Computed values

Within HSE06, tetragonal Be2GeSiAs4 [I-4, No. 82] is found to have a V/N of 19.2 Å³ per atom. Ir_Pt in tetragonal Pt2CuAl2 [P4/mbm, No. 127] (substitution level 1/12) was studied in HSE06, where its DOS within ~0.4 eV of E_F equals 0.192 states/eV per atom. Neutral O_i in double perovskite LiLa2RuO6 (periodic cell with 40 atoms) was studied in BLYP (remark: not the ground state), where its net spin magnetic moment per cell equals 12 Bohr magnetons and its largest local spin magnetic moment μ_spin equals 1.779 Bohr magnetons. The (001) surface of tetragonal Fe3Pt2 [I4/mmm, No. 139] (9.2 Å slab) was studied in WC, where its net magnetic moment μ equals 2.02 μ_B/atom. Within optB88-vdW, the (11-20) surface of trigonal BaSrZn2Sn2 [P-3m1, No. 164] (6.9 Å slab) (remark: doubtful: it includes the strain energy of another functional's geometry) is found to have an E_surf of 0.81 J/m2. Within HSE06, the (001) surface of CsYbI3 [Pnma] (4.2 Å film) (remark: 4f levels left out) is found to have a valence band maximum below the vacuum level of 6.38 eV. The (100) surface of Sr2CuFeO3S [P4/nmm] (7.7 Å film) was studied in r2SCAN, where its largest local spin magnetic moment μ_spin equals 3.911 Bohr magnetons. The (10-10) surface of hexagonal Nb2Co3Sn [P63/mmc, No. 194] (8.6 Å slab) was studied in r2SCAN, where its nearest-neighbor distance averaged over all atoms equals 2.375 Å, its extent of the slab's atomic coordinates along the surface normal equals 7.355 Å and its minimum interatomic distance equals 2.093 Å. Fe3Co8NiPd [Cm] was studied in SevenNet-0 (machine-learned potential), where its V/N equals 11.3 Å³ per atom. Sn_Ge (site 2 of 5) in triclinic Ge5Si2C9 [P1, No. 1] (substitution level 1/15) was studied in r2SCAN, where its DOS within ~0.4 eV of E_F equals 0.146 states/eV per atom. Within PBEsol, the (010) surface of monoclinic ferrous pyrophosphate [C2/m, No. 12] (8.0 Å slab) is found to have a largest local spin magnetic moment μ_spin of 3.327 Bohr magnetons. Within HSE06, hexagonal plutonium trichloride [P63/m, No. 176] is found to have a net magnetic moment μ of 1.25 μ_B/atom. monoclinic CsH4AlO2F4 [C2/c, No. 15] was studied in HSE06, where its lattice constant a equals 11.53 Å, its unit cell dimension b equals 6.745 Å and its unit-cell parameter c equals 8.914 Å. Within SG4, Sc4Pd2AgGa [R-3m] is found to have a DOS within ~0.4 eV of E_F of 0.761 states/eV per atom. The (100) surface of tetragonal Hf2Ni2Ga [P4/mbm, No. 127] (10.3 Å slab) was studied in r²SCAN-L, where its WF equals 3.72 eV. Within LDA, the (110) surface of tetragonal MnBiO4 [I41/amd, No. 141] (5.1 Å slab) is found to have a net magnetic moment μ of 0.33 μ_B/atom. The (11-20) surface of Cs2PtF6 [P-3m1] (12.4 Å film) was studied in HSE03, where its calculated E_g^dir equals 4.169 eV. Within r2SCAN, neutral B_i in trigonal LiBa3Ta2O9 [P-3m1, No. 164] (periodic cell with 30 atoms) is found to have a maximum host-atom displacement of 0.810 Å. Within PET-OMat-S (machine-learned potential), W_Pt in L12 PtNi3 (substitution level 1/8) is found to have a substitutional energy of 0.04 eV. tetragonal Mg2GeSe4 [I-42m, No. 121] was studied in HSE06, where its calculated bandgap equals 3.13 eV. When Mg2GeSe4 (orthorhombic, Pnma) is measured, the band gap is 2.02 eV (single crystal). Neutral Sc_Zr in tetragonal Sc3ZrSn2 [P-4m2, No. 115] (pure-element reservoirs, 24-atom supercell) was studied in r²SCAN+SOC, where its defect formation energy equals -0.25 eV. Ge_In (site 1 of 3) in hexagonal Pt3In2 [P63/mmc, No. 194] (substitution level 1/16) was studied in PBEsol, where its DOS within ~0.4 eV of E_F equals 0.224 states/eV per atom. hexagonal La3Ni2IrZn3 [P-6, No. 174] was studied in PET-OMat-S (machine-learned potential), where its bulk modulus B equals 76 GPa. orthorhombic Cu2ZnPbTe4 [Fmm2, No. 42] was studied in MS0, where its DOS within ~0.4 eV of E_F equals 0.331 states/eV per atom. Within r2SCAN, the (100) surface of tetragonal LiSr2RuO6 [I4/m, No. 87] (5.4 Å slab) is found to have a net magnetic moment μ of 0.10 μ_B/atom. Ga substituting for Si (site 1 of 2) in keatite (SiO2) [P43212] (1 in 12) was studied in revTPSS (remark: doubtful: it includes the strain energy of another functional's geometry), where its substitutional energy equals 5.87 eV. Within r²SCAN+rVV10, the (100) surface of orthorhombic MgYAl4 [Immm, No. 71] (8.9 Å slab) is found to have a WF of 4.16 eV. The (100) surface of orthorhombic Hf2TaNbO8 [Cmm2, No. 35] (10.2 Å slab) was studied in HSE12s (remark: doubtful: a label or description may not fit the structure that was computed), where its WF equals 4.00 eV. Ti_Hf in tetragonal hafnium diantimonide [I4/mcm, No. 140] (substitution level 1/8) was studied in PET-MAD-S 1.6 (machine-learned potential), where its substitutional energy equals 0.24 eV. Within r2SCAN, La_Y in tetragonal Y2Zn2In [P4/mbm, No. 127] (substitution level 1/12) is found to have a substitutional energy of 0.36 eV. The (100) surface of tetragonal CaPd2PAs [I4mm, No. 107] (4.2 Å slab) was studied in r2SCAN, where its DOS within ~0.2 eV of E_F equals 0.314 states/eV per atom. Cl_S in monoclinic Ta2NbIn2S6 [C2, No. 5] (substitution level 1/18) was studied in PBEsol, where its substitutional energy equals 0.07 eV.